DFT results

CaYAgZn (F-43m, no. 216) / PET-MAD-S 1.6 (machine-learned potential) / softest optical mode frequency at q = 0 (negative if unstable): 83.24 cm⁻¹
rutile SnO2 (P42/mnm), +0.8% uniaxial strain along [110] / HSE / softest optical mode frequency at q = 0 (negative if unstable): 133.1 cm⁻¹
SiBr₄ (I-42m, no. 121) / HSE06+D3 / softest optical mode frequency at q = 0 (negative if unstable): 28.83 cm⁻¹
Fr₂CuAgTiSe₄ (C222, no. 21) / r2SCAN+D3(BJ)-ATM / softest optical mode frequency at q = 0 (negative if unstable): 25.97 cm⁻¹ / average electronic part of the relative permittivity: 5.385 / direction-averaged n(0): 2.321
BaSrCa₂Sb₂O (I4mm, no. 107), -3.6% (001) biaxial strain / GGA-PBEsol / softest optical mode frequency at q = 0 (negative if unstable): 63.09 cm⁻¹
CoAlSb (F-43m, no. 216) / SevenNet-l3i5 (machine-learned potential) / softest optical mode frequency at q = 0 (negative if unstable): 179.8 cm⁻¹
CuAgHgSnSe₂Te₂ (C2, no. 5) / PET-OMat-S (machine-learned potential) / softest optical mode frequency at q = 0 (negative if unstable): 25.89 cm⁻¹
MgSc₂SiO₆ (R-3, no. 148) / r2SCAN+D3(BJ) / softest optical mode frequency at q = 0 (negative if unstable): 212.8 cm⁻¹ / average electronic part of the relative permittivity: 3.977 / direction-averaged n(0): 1.994 / birefringence Δn (n_e − n_o): -0.086
YZn₃N₃ (P6₃/mmc, no. 194) / GGA-PBEsol / softest optical mode frequency at q = 0 (negative if unstable): 54.65 cm⁻¹ / mean κ_lat (T = 300 K): 6.681 W m-1 K-1 / 300 K lattice thermal conductivity (LTC) transverse to the c axis: 7.493 W m-1 K-1 / c-axis phonon thermal conductivity κ_ph at T = 300 K: 5.057 W m-1 K-1 / directionally averaged lattice thermal conductivity at 300 K without isotope scattering: 6.954 W m-1 K-1
ZnBiS₂Cl (C2/m, no. 12) / GGA-PBEsol / softest optical mode frequency at q = 0 (negative if unstable): -29.71 cm⁻¹ / average electronic part of the relative permittivity: 9.310 / direction-averaged n(0): 3.051
RbAgBr₂ (R-3m, no. 166), lattice fixed to that of RbKBr₂ / GGA-PBEsol / softest optical mode frequency at q = 0 (negative if unstable): -45.75 cm⁻¹ / average electronic part of the relative permittivity: 3.415 / direction-averaged n(0): 1.848
Ag₂CdPbS₂Se₂ (Fmm2, no. 42), under +2.4% shear between [100] and [010] / r²SCAN / softest optical mode frequency at q = 0 (negative if unstable): 26.44 cm⁻¹